Within DFT (r2SCAN), Sn at the Ni position in B2 nickel monoaluminide (substituted fraction x = 1/16) is found to have a substitution energy of 3.77 eV. Within DFT (r2SCAN), the (110) surface plane of ScSbSe in P4/nmm (13.4-Å-thick slab) (remark: doubtful) is found to have a density of states within about 0.2 eV of the Fermi level of 0.481 states/eV per atom. Within DFT-PBEsol, neutral Li at an interstitial site in KTaO3 (KTO) in C2/m (supercell size: 30 atoms) (remark: doubtful: differences from other cells or methods may come from unequal k-meshes, smearings or other settings) is found to have a largest spin moment on one atom of 0.103 μB. In the lab, bulk AuZn (CsCl type, Pm-3m) shows a band gap of 0 eV (a metal, no gap). The (001) surface of AuZn in P213 (7.5 Å film) was studied in hybrid DFT (HSE06), where its computed band gap equals 0.00 eV. The (10-10) surface plane of NaKRbSb in P-3m1 (4.9-Å-thick slab) was studied in DFT (r2SCAN), where its surface energy equals 0.27 J/m². Within r²SCAN+D4, the (100) surface plane of Al3Ag in P4/nmm (5.7-Å-thick slab) is found to have a density of states within about 0.2 eV of the Fermi level of 0.318 states/eV per atom. The (10-10) surface of TaFeGe in P-62m (16.1 Å film) was studied in DFT-PBEsol, where its computed band gap equals 0.00 eV. Within hybrid DFT (HSE06), the (101) surface of Fe6Co2N in I4/mmm (12.3 Å film) is found to have a work function of 4.61 eV. Within MACE-MPA-0 (machine-learned potential), the (10-11) surface plane of Cu3Ag2 in R-3m (9.4-Å-thick slab) is found to have a surface energy of 0.89 J/m². Within r²SCAN+rVV10, ordered PdGe0.5Si0.5 in P21 is found to have a density of states within about 0.2 eV of the Fermi level of 0.282 states/eV per atom. Within hybrid DFT (HSE06), AuRbS2 in Cmcm is found to have a volume of 35.0 Å³ per atom. ordered Mn2IrRh2PtAl1.5Ga0.5 in Fmm2 was studied in WC, where its density of states within about 0.4 eV of the Fermi level equals 0.387 states/eV per atom, its spin polarisation near the Fermi level equals 38.97 % and its largest spin moment on one atom equals 3.564 μB.